Within r2SCAN+rVV10 on rescaled rev-vdW-DF2 geometries, substitutional Cl at the Al site 4.2 Å below the Al/Ru-terminated RuAl(110) surface (remark: the same calculation in rev-vdW-DF2 missed its lab check on pure metals; the slab may have a lower magnetic state) is found to have a substitution energy (Cl taken from gaseous HCl minus ½ H2, Al returned to solid Al) of 5.24 eV. Within DFT-r2SCAN, rock-salt Ga0.75Sc0.25N doped with 25 at.% Al (cation basis) (cell and ions relaxed to zero stress, single Ga24Sc12Al12N48 SQS cell) (remark: the same calculation in r2SCAN+rVV10 missed its lab check) is found to have an energy relative to the wurtzite phase of 434.3 meV per formula unit. Within DFT-PBEsol, the band of the bend of CH bonded to two C and Hf (the 5th highest in wavenumber of 5 such; 5 modes per cell) at the reacting site after the step N-H* + Hf(MeCp)2Me(OMe) → N-Hf(MeCp)2(OMe)* + CH4 on β-Si3N4(0001) with 6.0 NH2/nm² and 6.0 NH/nm² (1.5 nm² per periodic cell) (remark: not checked against measurements; the product may have lower forms; rough, from few k-points) is found to have an infrared intensity (per cell, summed over both in-plane directions) of 310 km/mol. Within ωB97M(2)//PBE0-D3(BJ), the gas-phase reaction Zr(SiH3)Cl3 → Zr(SiH3)Cl2 + Cl (remark: not checked against measurements) is found to have a bond dissociation enthalpy at 298 K of 499.2 kJ/mol. Within PBE0-D3(BJ)/SMD//B3LYP-D4, the cleavage of the Si–Si bond in the Si cluster model SiH(OH)2-SiH3 by aqueous HF2⁻ (3 added explicit waters, c(etchant) = 1 mol/L, along the associative path) (remark: this method missed its lab check; the change with temperature is unreliable) is found to have a log10 of the Eyring rate per bond in s⁻¹ (80 °C, 1 mol/L of etchant) of 2.9. Within BEEF-vdW on rev-vdW-DF2 geometries, an ordered monolayer of the alkyne C10H18 (R-C≡CH → RCC* + ½ H2, R = octyl) on bare (0001)-oriented cobalt surface (1-molecule cell, 4.76 molecules/nm²) (remark: this kind of calculation missed its lab check; such changes were mostly too negative) is found to have a change in work function on coating of -1.17 eV. cyclo[C(CHCH)CCCHCH]_ads → cyclo[C(CHC)CCCHCH]_ads + H_ads at the ruthenium (10-15) surface was studied in harmonic transition-state theory on r2SCAN+rVV10//rev-vdW-DF2 (remark: the same calculation in rev-vdW-DF2 missed its lab check on barriers), where its log10 of the forward rate constant in s⁻¹ (200 °C) equals 8.5, its log10 of the forward rate constant in s⁻¹ (300 °C) equals 9.4, its log10 of the forward rate constant in s⁻¹ (400 °C) equals 10.0 and its log10 of the backward rate constant in s⁻¹ (300 °C, per site at unit coverages) equals 6.3. Na in an interstitial position in h-BN (chemical potentials referenced to the elemental phases) was studied in rev-vdW-DF2 with HSE06 band edges (remark: a lower state may be missing; not checked against measurements), where its formation energy with Fermi level in mid gap equals 0.97 eV and its most stable charge with Fermi level in mid gap equals 1 e. Within B2GP-PLYP-D3(BJ)//ωB97X-D3(BJ), the gas-phase dissociation MoF3Cl → MoF2Cl + F (remark: not checked against measurements) is found to have a bond dissociation energy at 0 K of 4.57 eV. Ca in an interstitial position in α-Al2O3 [R-3c] (in the lowest-lying minimum on its diffusion path) was studied in DFT-HSE06 (remark: not checked against measurements), where its lowest principal value of the elastic dipole (positive if it expands the crystal) (charge +2, Fermi level at the valence band top) equals 23.7 eV, its middle principal value of the elastic dipole (positive if it expands the crystal) (charge +2, Fermi level at the valence band top) equals 29.8 eV and its highest principal value of the elastic dipole (positive if it expands the crystal) (charge +2, Fermi level at the valence band top) equals 54.8 eV. Within HSE06//r2SCAN+rVV10, hydroxylated rutile SnO2(110), with 4.7 terminal OH and 4.7 bridging OH per nm², after replacing 2.3 OH per nm² by Cl (1.29 nm² cell) (remark: sensitive to the slab's thickness) is found to have a shift of the vacuum level from the unmodified surface (against the potential deep in the slab) of 0.51 eV. gaseous MoCl2(PMe3)2 (name: dichlorobis(trimethylphosphine)molybdenum) was studied in ωB97X-D3(BJ) (remark: a ground state's spin is unsure), where its zero-point energy equals 6.343 eV. Bis(cyclopentadienyl)dimethylhafnium adsorbed on a full inhibitor layer of trimethoxy(propyl)silane (bound by Si(nPr)(OMe)3 + H* → SiC5H13O2* + CH4O; 2.8 per nm²), less one molecule per cell, on amorphous SiO2 with 4.1 OH per 100 Å² of surface (in-plane cell area 1.45 nm²) was studied in transition-state theory on HSE06-D3(BJ)//r2SCAN+rVV10 (remark: not checked against measurements; one patch of a glass that a learned potential made; the slab has a lower form; with estimated vibrations), where its Arrhenius activation energy of molecular desorption (250 °C) equals 0.72 eV, its log10 of the rate constant of molecular desorption in s⁻¹ (150 °C) equals 9.1, its log10 of the rate constant of molecular desorption in s⁻¹ (250 °C) equals 10.8 and its log10 of the rate constant of molecular desorption in s⁻¹ (350 °C) equals 11.9. Within DFT-r2SCAN, a Ni-for-Al substitution in AlMo3 [Pm-3n] (remark: not checked against measurements) is found to have a formation energy relative to that of Ni's most stable site (extreme Mo-rich limit, where a native defect costs no energy) of 0.00 eV, a formation energy relative to that of Ni's most stable site (extreme Al-rich limit, where a native defect costs no energy) of 0.87 eV and a formation energy relative to that of Ni's most stable site (chemical potentials midway between their two extremes) of 0.00 eV. antipolar orthorhombic (Pbca) HfO2 with Ti on 3.12% of the cation sites (stress-free, one quasi-random Hf31TiO64 cell) was studied in DFT-PBEsol (remark: not checked against measurements), where its shortest edge of the pseudocubic cell equals 4.981 Å, its middle edge of the pseudocubic cell equals 5.038 Å and its longest edge of the pseudocubic cell equals 5.210 Å. Within DFT-PBEsol, C on O's site in a stack of amorphous Al2O3 between Mo(110) electrodes (in the electrode's outer plane at interface 1, at a site bonded to 1 Al + 3 Mo, 8.9×10¹³ per cm²) (remark: one site in one model; the defect moves or rebonds away from this site; not checked against measurements) is found to have a formation energy at the electrode's Fermi level (against graphite and O2 molecules) of 4.33 eV. Within r2SCAN+rVV10//rev-vdW-DF2, the reaction CCN* → C2* + N* on Ru/Si-terminated CsCl-type RuSi(110) (remark: the same calculation in rev-vdW-DF2 missed its lab check; a much lower path may exist) is found to have an activation barrier from the adsorbed reactant of 2.23 eV. Within scalar-relativistic r2SCAN, a neutral Ni atom interacting with a neutral Te atom in vacuum (lowest-energy state found, zero impact parameter, as a function of c.m. collision energy) (remark: not checked against measurements) is found to have a distance of closest approach (at 1 eV) of 1.759 Å, a distance of closest approach (at 3 eV) of 1.689 Å, a distance of closest approach (at 10 eV) of 1.540 Å, a distance of closest approach (at 30 eV) of 1.343 Å, a distance of closest approach (at 100 eV) of 1.091 Å and a distance of closest approach (at 300 eV) of 0.866 Å. Within LAK + Landauer transport, the asymmetric 78° (-7 -4 5)/(-8 -1 -5) GB in θ-phase CuAl2 (remark: the same calculation in r2SCAN missed its lab check on pure metals' clean boundaries) is found to have a specific resistance of 0.983 fΩ m², a mean electron reflection probability (incident from the (-7 -4 5) grain) of 48.3 %, a mean electron reflection probability (incident from the (-8 -1 -5) grain) of 47.7 % and a Landauer conductance per area of 0.4887 ×10¹⁵ S/m². Within rev-vdW-DF2 in Quantum ESPRESSO on VASP's geometries, the AbC AbC stacking configuration of the parallel HfSe2-on-ZrSe2 bilayer (stacking written from the bottom layer up, anion sites capitalized, lattice mismatch fully accommodated by strain) (remark: not checked against measurements) is found to have an electrostatic potential step (vacuum above minus below) of 54.4 mV. Within harmonic transition-state theory on optB88-vdW//rev-vdW-DF2, MoI4* + SiI3* → MoI3* + SiI4* on tetragonal MoSi2(112) (Si termination) (remark: the same calculation in rev-vdW-DF2 missed its lab check on barriers; an adsorbate has partly split; close to its periodic image, so may depend on the cell's size; only an estimate, as no saddle converged) is found to have a log10 of the backward rate constant in s⁻¹ (300 °C, per site at unit coverages) of -3.7. The reaction BuSH → C4H9S* + H* (by C-H scission; BuSH = butanethiol) on bare (001) face of TiSi2 in the C54 structure (Strukturbericht notation) (in-plane cell area 1.57 nm²) was studied in optB88-vdW//r2SCAN+rVV10 (remark: not checked against measurements; other bonds change too; the slab has a lower form), where its reaction energy (from the separated reactants to the adsorbed products) equals -0.64 eV. cyclo[CH2CH2CH2CH2CH2CH2CHCH]* → cyclo[CH2CH2CH2CHCH2CH2CHCH]* + H* on Si-terminated PtSi(011) (b < a < c) was studied in RPBE//rev-vdW-DF2 (remark: not checked against measurements), where its reaction energy (each species adsorbed separately) equals 0.37 eV. The reaction [C5H7O2]* + HfCl4 → Cl* + [C5H7O2]HfCl3* at a full inhibitor layer of acetylacetone (enol) (bound by Hacac → C5H7O2* + ½ H2; 3.4 per nm²) on clean TiN(100) (1.78 nm² supercell, gas pressure 10 Pa) was studied in transition-state theory on optB88-vdW//r2SCAN+rVV10 (remark: not checked against measurements; an unconfirmed saddle; with estimated vibrations), where its log10 of the rate constant of the reaction from the adsorbed state in s⁻¹ (250 °C) equals 0.7. Within r2SCAN-D4/SMD//B3LYP-D4, hydrolysis of the In–P bond in the InP cluster model In(OH)2(H2O)-PH2 by H2O in aqueous solution (1 further explicit water, in pure water, hydrolysis) (remark: this method missed its lab check; the change with temperature is unreliable; the metal has fewer neighbors than in many solids, so may react far more easily than its film; the metal may hold too few waters; ωB97M-V's barriers on metals are below measured ones) is found to have a log10 of the Eyring rate per bond in s⁻¹ (80 °C, in pure water) of 0.7 and a log10 of the Eyring rate per bond in s⁻¹ (160 °C, in pure water) of 1.5. H in an interstitial position in zinc-blende AlP (net charge +1 e) was studied in DFT-r2SCAN (remark: rough, as an atom is too loosely held to be harmonic), where its stretching force constant between H and P (the nearest P) equals 16.9 eV/Å², its stretching force constant between H and Al (the nearest Al) equals 1.2 eV/Å², its stretching force constant between H and Al (the 2nd to 3rd nearest Al) equals 0.2 eV/Å², its stretching force constant between H and Al (the 4th nearest Al) equals 0.2 eV/Å² and its stretching force constant between H and P (the 2nd nearest P) equals 0.5 eV/Å². Within HSE06 on r2SCAN geometries, a Zn atom (neighbours O at 1.90, 1.96 and 1.97 Å; nearest metal Zn at 2.73 Å; 3.1 Å from the defect) at an O vacancy holding one H (charge 0; as H on metal; the missing O was bonded to 2 In and 2 Zn; nearest metals Zn at 2.0 Å, In at 2.1 Å, In at 2.4 Å, Zn at 3.0 Å and Zn at 3.1 Å) in amorphous In-Zn-O with In:Zn = 1:3 (remark: a learned potential made the glass; this form is never the stable one in HSE06) is found to have a net s spin on the atom (in its PAW sphere) of 0.008 electrons, a net p spin on the atom (in its PAW sphere) of 0.027 electrons and a net d spin on the atom (in its PAW sphere) of 0.023 electrons. Within RPBE//r2SCAN+rVV10, a full inhibitor layer of HCOOH (bound by HCOOH → CHO2* + ½ H2) on W (110), bare (7.4 molecules per nm² in a 1.48 nm² surface cell) (remark: r2SCAN+rVV10 missed its lab check on layers' densities and losses; its electronic state is in doubt; the full layer is bonded otherwise than a lone molecule) is found to have a mean reaction energy per molecule of -1.08 eV and a reaction energy of putting back the most weakly held molecule of -0.12 eV. A Ga atom (bonded to 4 O; 3.20 Å from the defect) at interstitial H (charge -1; as a hydroxyl; nearest metals Ga at 2.6 Å, In at 2.7 Å, In at 2.7 Å, In at 2.9 Å and Zn at 3.0 Å) in low-density amorphous InGaZnO4 (5.24 g/cm³) was studied in DFT-r2SCAN (remark: not checked against measurements; a learned potential made the glass; metals trap two of the electrons, and in HSE06 such forms are almost never as stable as charge +1; includes a lasting rearrangement of the glass; without the cell's charged background, about 0.2 eV higher per unit of positive charge; with the core hole its sign may differ), where its initial-state Ga 1s binding-energy shift (relative to its element's mean in the defect-free film) equals 0.19 eV and its initial-state Ga 1s binding-energy shift (relative to the same atom without the defect) equals 0.06 eV. Within RPBE//rev-vdW-DF2, SiF3CH3_ads → SiF2CH3_ads + F_ads on silicon-terminated NiSi2(111) (remark: not checked against measurements) is found to have a reaction energy (each species adsorbed separately) of -0.25 eV. Within r2SCAN+rVV10, H-adsorbed Si(111) (θ = 15.6 H/nm², clean starting surface: 2×2 with adatoms and rest atoms) (1.53 nm² slab cell) (remark: a rebuilt layer, which a real surface needn't reach) is found to have a number of broken back bonds in the cell of 12. Within HSE06 on r2SCAN+rVV10 geometries, wurtzite-structure GaN with 4.17% of its cation sites occupied by B ((0001) film, +1% biaxial strain, one Ga46B2N48 SQS, lowest-barrier unconstrained switching path found, 48 f.u.) is found to have a computed band gap (at the transition state) of 3.13 eV.